DFT results

* MgO (space group Fm-3m), O knock-on, bonded to 6 Mg, 184-atom cell at 0 K, kicked along [0.63 1 -0.58], 40° from pointing at a bonded neighbour, on a line that passes 0.9 Å from the Mg atom 3.5 Å ahead, one trajectory after a recoil of 81 eV: PBEsol on r2SCAN geometries (remark: not checked against measurements) excess energy of the relaxed damaged cell over the undamaged cell 9.34 eV